Simulation summary

rev-vdW-DF2 run on lone Cr atom on a substrate-free pristine 1H-TaS₂ single layer, at the transition state for crossing the sheet finished: normal distance to the central plane of the 2D layer = 0.31 angstrom, Bader charge on the Cr atom = 0.76 e, Hirshfeld spin population of Cr, N↑ − N↓ = 0.92 Bohr magnetons, total spin moment M_tot = 1.14 Bohr magnetons, shortest Cr-S distance = 2.21 angstrom, shortest Cr-Ta distance = 2.43 angstrom
PBE0-D4//rev-vdW-DF2 run on the sublimation 1/3 Al3(NMe2)3H6(s) → AlC2H8N(g), molecular crystal, space group P21/c, 4 formula units per primitive cell (remark: the same calculation in rev-vdW-DF2 missed its lab check on differences between like compounds) finished: ΔE_sub (static, no vibrations) = 161.6 kJ mol⁻¹, sublimation enthalpy ΔH_sub at 298 K = 154.8 kJ mol⁻¹
ωB97M(2)//PBE0-D3(BJ) run on gas-phase reaction Mg(OiPr)2 → Mg(OiPr) + OiPr (remark: not checked against measurements) finished: ΔH_diss(298 K) of the bond = 385.6 kJ mol⁻¹
HSE06 on r²SCAN geometries run on cubic C [No. 227], slip by 1/2[1-10] on the (111) plane, glide-set plane (remark: not checked against measurements) finished: γ_usf with in-plane atomic positions held fixed and relaxation along the plane normal = 15265 mJ/m²
PBEsol run on Al-doped rutile TiO₂ with 2 Al replacing Ti and 1 O vacancy per 16 formula units, lowest arrangement found, (101) film strained 50% of the way to the lattice of SnO2, space group P1, the ideal rutile cell's axes, single domain at 0 K and fixed strain (remark: the same calculation in r2SCAN+rVV10 missed its lab check; the rutile cell can't hold a distortion that may lower it; for one orientation of the dopants; seems to include a switch that may be irreversible; the cell is polar, so this may be a frozen ferroelectric's response; undoped rutile TiO2 comes out much too soft) finished: secant permittivity along the film normal between ±1 MV/cm = 238, P_ind normal to the film (E = 1 MV/cm, stiffer sense) = 8.83 μC cm⁻², energy-storage density W at 1 MV/cm normal to the film in the stiffer sense = 4.13 J/cm³
RPBE//r²SCAN+rVV10 run on Si₀.₅Ge₀.₅(001) 2×1 surface with spectator H adatoms away from the reaction site, its in-plane lattice fixed to that of Si (−2.0% strain), reaction SiH2Cl2(g) → SiH2Cl* + Cl* (dissociative adsorption) at the two atoms of one dimer (bare Ge and bare Ge), 2.36 nm² supercell (remark: r2SCAN+rVV10 missed its lab check on barriers; one random arrangement of the alloy) finished: activation energy with respect to the adsorbed reactant = 0.43 eV, E_TS relative to separated reactants = 0.65 eV, reverse barrier = 1.35 eV, E_a,overall (largest energy increase from any state to a later one) = 0.65 eV
PBE0-D3(BJ)//ωB97X-D3(BJ) run on gas-phase electron-impact dissociative ionization Al(OAc)₃ + e⁻ → OAc⁺ (rearranged) + Al(OAc)₂ + 2e⁻ (remark: not checked against measurements) finished: reaction threshold energy from thermochemistry at 0 K = 13.57 eV
transition-state theory on optB88-vdW//r²SCAN+rVV10 run on non-crystalline SiO₂ with 4.1 surface OH groups per square nanometer, reaction O-H* + HfI4 → O-HfI3* + HI at a full inhibitor layer of acetic acid (bound by AcOH + OH* → C2H3O2* + H2O; 3.4 per nm²), 10 Pa gas pressure, 1.45 nm² cell (remark: not checked against measurements; a higher saddle may lie on the way; an unconfirmed saddle; one patch of a glass that a learned potential made; the slab has a lower form; with estimated vibrations) finished: activation energy of the reaction from the adsorbed state, from the local Arrhenius slope at 250 °C = 0.79 eV, decadic logarithm of the rate coefficient in s⁻¹ for reaction out of the adsorbed state at 250 °C = 5.5, log10 of the backward rate constant (s⁻¹) at 250 °C = 8.2, base-10 logarithm of the reactive sticking coefficient, 250 °C = 0.0
r²SCAN+rVV10 run on antipolar orthorhombic (Pbca) Hf0.5Zr0.5O2 with La on 6.25% of the cation sites and Ta on 6.25% of the cation sites, stress-free, one quasi-random Hf14Zr14La2Ta2O64 cell finished: volume per cation site = 33.84 Å³
ωB97M-V//ωB97X-D3(BJ) run on gaseous Ge(OH)4, name: tetrahydroxygermane finished: O 2p character of the orbital vacated on vertical ionization = 99 %, hole-orbital RMS radius (vertical ionisation) = 1.9 angstrom
rev-vdW-DF2 run on one I-for-Si substitution 2.7 Å deep in IrSi(011) with Si termination, indices refer to a cell with b < a < c (remark: this method missed its lab check on pure metals; a whole plane shifted sideways, so it may depend on the slab's size) finished: substitution energy of I for Si (I referenced to gas-phase HI minus ½ H₂, Si to solid Si) = 3.81 eV
HSE06 run on zinc-blende BN, Cu on B's site, in its lowest form at each charge (remark: not checked against measurements) finished: E_f(strained) − E_f(unstrained) for q = -2 at E_F = E_VBM, hydrostatic ΔV/V_0 = -1.5% = 390 meV, E_f(strained) − E_f(unstrained) for q = -2 at E_F = E_VBM, hydrostatic ΔV/V_0 = +1.5% = -382 meV, change in defect formation energy at -2% biaxial strain in the (001) plane, most favorable orientation, charge state -2, Fermi level at the VBM = 584 meV, change in defect formation energy at +2% biaxial strain in the (001) plane, most favorable orientation, charge state -2, Fermi level at the VBM = -1174 meV, strain-induced shift in formation energy for the lowest-energy defect orientation, uniaxial stress along [110], -1% strain, q = -2, E_F = E_VBM = 94 meV, strain-induced shift in formation energy for the lowest-energy defect orientation, uniaxial stress along [110], +1% strain, q = -2, E_F = E_VBM = -300 meV
ωB97X-D3(BJ) run on reactant complex of the gas-phase abstraction Ru(EtCp)(dmpd) + OH → Ru(cyclo[C(CHCH3)CHCHCHCH])(dmpd) + H2O, doublet; dmpd: 2,4-dimethylpentadienyl finished: distance between the C and H atoms whose bond is broken in the reaction = 1.10 angstrom, C-H Mayer bond order (bond broken by the reaction) = 0.92, oxygen–hydrogen distance for the bond that the reaction forms = 2.26 angstrom, MBO of the O–H bond that forms in the reaction = 0.00
r²SCAN + harmonic transition-state theory run on O vacancy in the vicinity of the a-InGa₃Zn₂O₈/a-HfO₂ interface, 5.5 Å into the amorphous HfO2 from interface 2, total charge +1, reaction: H in the O vacancy → the vacancy + H on a nearby anion (remark: one path at one site in one model; only H's modes are counted, with one too many at the saddle; no tunnelling; not checked against measurements) finished: hydrogen-to-deuterium isotope effect on the forward reaction rate at 125 °C = 1.4, hydrogen-to-deuterium isotope effect on the forward reaction rate at 400 °C = 1.1, hydrogen-to-deuterium isotope effect on the backward reaction rate at 125 °C = 2.8, hydrogen-to-deuterium isotope effect on the backward reaction rate at 400 °C = 1.7
ωB97X-D3(BJ) run on reaction ZnCl₂(g) + SiH₂Cl₂(g) → Zn(SiHCl₂)Cl(g) + HCl(g) finished: Zn–Cl bond distance (reacting bond, first reactant) = 2.08 angstrom, BO_Mayer(Zn–Cl) of the reacting bond in reactant 1 = 1.10, Hirshfeld partial charge on the Zn atom of the first reactant = 0.56 e, reacting H-Si bond distance in reactant 2 = 1.47 angstrom, Mayer's bond order for the reacting hydrogen-silicon bond in the second-listed reactant = 0.94
r²SCAN on r²SCAN+rVV10 geometries run on lanthanum replacing hafnium paired with a vacancy of oxygen at the 180-degree domain wall on (010) in polar orthorhombic (Pca21) HfO₂, Pbca-like DW, reversed tetragonal mode, in-register polar layers, q = +1, pair at nonpolar parent positions (0, 0, 0) and (-0.25, -0.25, 0.25), O site (CN = 3), A_DW = 53 Å² per pair, DW motion via the through-cation-plane O path (remark: not checked against measurements) finished: activation energy for motion of an equal area of pristine domain wall = 0.856 eV
r2SCAN run on low-density amorphous InGaZnO₄ (5.24 g/cm³), Zn atom (bonded to 4 O; 2.54 Å from the defect) at interstitial H (charge -1; as a hydroxyl; nearest metals Zn at 2.4 Å, Zn at 2.5 Å, Zn at 2.6 Å, In at 3.1 Å and Ga at 3.3 Å) (remark: such values missed their lab check; a learned potential made the glass; metals trap two of the electrons, and in HSE06 such forms are almost never as stable as charge +1; includes a lasting rearrangement of the glass) finished: ⁶⁷Zn quadrupole coupling C_Q (eQV_zz/h) = 30.2 MHz, EFG asymmetry parameter η = 0.71
HSE06 run on rhombohedral AlLaO₃, migration of the Cu interstitial, path: the lowest for long-range travel, charge +2 (remark: rough, as the host's stress is far from linear; depends on the cell's size; not checked against measurements) finished: activation volume for migration (positive when the barrier increases with pressure) = 4.4 Å³
ωB97M-V//ωB97X-D3(BJ) run on gas-phase dissociation IrCp(CO)(PH3)⁻ → IrCp(PH3)⁻ + CO (remark: not checked against measurements; the ion is at best metastable; a dipole-bound anion wouldn't show in this basis) finished: ΔE_diss(0 K) = 1.82 eV
LAK on r²SCAN geometries run on amorphous In-Ga-Zn oxide (In:Ga:Zn = 5:1:6), O atom (bonded to 4 In and 1 Ga; to 3 In and 1 Ga without the defect; 3.37 Å from the defect) at interstitial H (charge -1; as H on metal; nearest metals Zn at 1.6 Å, In at 2.0 Å, Zn at 3.0 Å, Ga at 3.1 Å and Zn at 3.2 Å) (remark: such values missed their lab check; a learned potential made the glass; usually not the lowest form at this charge) finished: C_Q(¹⁷O) = 2.95 MHz
r²SCAN-D4//ωB97X-D3(BJ) run on reactant complex of the gas-phase oxidative addition WCp2 + SiH2Cl2 → WH(SiHCl2)Cp2, triplet multiplicity (remark: not checked against measurements; strong spin-orbit coupling is left out) finished: relative enthalpy at 298 K (vs. separated reactants) = -11.1 kJ mol⁻¹
BEEF-vdW on rescaled rev-vdW-DF2 geometries run on O in place of one Ru atom 0.3 Å below the Ru(10-11) surface, O relaxes off the site (remark: the same calculation in rev-vdW-DF2 missed its lab check on pure metals; metastable, as the impurity lies lower away from the site) finished: substitution energy ΔE_sub (O reservoir: H₂O gas minus H₂, Ru reservoir: solid Ru) = 0.84 eV, E_segr from a like site at 4.4 Å depth to this site (negative if exothermic) = -3.02 eV
PBE0-D3(BJ) run on gas-phase reaction LaEt3 + H2O → LaEt2(OH) + C2H6 (remark: not checked against measurements; the reactants first form a complex; the barrier from the reactants' complex may be much higher) finished: Δ‡H (one step, 298 K, from separated reactants) = -63.5 kJ mol⁻¹, single-step activation entropy from isolated reactants at T = 298 K, p = 1 bar = -139 J/(mol K)
HSE06 (partly with r²SCAN force constants) + T-matrix and Boltzmann transport run on hexagonal GaN, Gd_Ga center, neutral charge state, defect density 1×10²⁰ cm⁻³ (remark: the same calculation in r2SCAN missed its lab check; from a small supercell, whose images affect the defect strongly) finished: phonon thermal conductivity normal to the c-axis at room temperature = 100 W/(m·K), c-axis lattice thermal conductivity κ_L at room temperature = 94.7 W/(m·K)
HSE06 ΔSCF on r²SCAN+rVV10 geometries run on gaseous hafnium tetrafluoride (HfF4), F atom (bonded to Hf; one of 4 alike), free molecule (remark: its lab check passed, but lacked some of these elements) finished: F 1s core ionization energy (vacuum-level reference, calibrated using one measured peak) = 692.60 eV, F 1s binding energy minus that of F bonded to H in gaseous HF = -1.71 eV
r2SCAN run on C at the Rh Σ3 (112)[1-10] symmetric tilt GB (fcc), most favorable segregation site, 1 solute per 0.71 nm² finished: r_min(C–Rh) measured from the solute = 2.00 angstrom, q_Bader of the C solute = -0.56 e, atomic volume of the C solute (Voronoi) = 9.2 Å³
RPBE//rev-vdW-DF2 run on NH₂ adsorbed on Ir(111) with a precoverage of 7.8 NH nm⁻², supercell area of 1.03 nm² (remark: the same calculation in rev-vdW-DF2 missed its lab check on clean surfaces) finished: formation energy with NH₃(g) and H₂(g) as reference states = 0.77 eV, shift in adsorption energy vs. the clean surface (positive if weaker) = 0.69 eV
B3LYP-D4/C-PCM run on the second intermediate in the aqueous cleavage of the Si-N bond of Si(NH2)2F-NHSiH3 (a cluster model of silicon nitride) by H2O2 (keeping its O-O bond), 3 further explicit waters, etchant at 1 mol/L, associative path; at this point: adduct finished: Si–N distance to the leaving group = 1.717 angstrom, interatomic distance between Si and O in the new bond = 1.881 angstrom, angle between the newly formed bond and the leaving-group bond = 90 deg
ωB97M-V/SMD//B3LYP-D4 with no outer waters and a literature proton hydration energy run on solution-phase equilibrium [Al(OH)₂(H₂O)₃]⁺ ⇄ [Al(OH)₃(H₂O)₂] + H⁺ (solvent: water) (remark: this method missed its lab check; the method's mean absolute error on like measurements is 4.1 log units) finished: negative base-10 logarithm of the acid dissociation constant at 25 °C = 0.5, standard Gibbs free energy change for the reaction at 25 °C = 2.9 kJ mol⁻¹
harmonic transition-state theory on r²SCAN+rVV10//rev-vdW-DF2 run on HCl_ads + O_ads -> OH_ads + Cl_ads on Al₃Ti(110) (Al-terminated) (remark: the same calculation in rev-vdW-DF2 missed its lab check on barriers; a lower minimum lies just before the saddle; no saddle was found on the path) finished: log10 of the forward rate coefficient in s⁻¹ per surface site at 200 °C, for unit coverages of the reactants = 13.0, log10 of the forward rate coefficient in s⁻¹ per surface site at 300 °C, for unit coverages of the reactants = 13.1, log10 of the forward rate coefficient in s⁻¹ per surface site at 400 °C, for unit coverages of the reactants = 13.0
harmonic transition-state theory on r²SCAN+rVV10//rev-vdW-DF2 run on CH₃N(CH₂)CH₃* → CH₃N(CH)CH₃* + H* on Cu(111) (remark: the same calculation in rev-vdW-DF2 missed its lab check on barriers) finished: log10(k_f/s⁻¹) at 200 °C = 4.4, log10(k_f/s⁻¹) at 300 °C = 6.0, log10(k_f/s⁻¹) at 400 °C = 7.1, lg(k_rev/s⁻¹) at 300 °C, site-normalised, unit coverages = 7.7
r²SCAN-D4//ωB97X-D3(BJ) run on dissociative electron attachment to gas-phase IrHCl₃ yielding IrCl₃⁻ + H (remark: not checked against measurements; a ground state's spin is unsure) finished: reaction threshold energy from thermochemistry at 0 K = -0.44 eV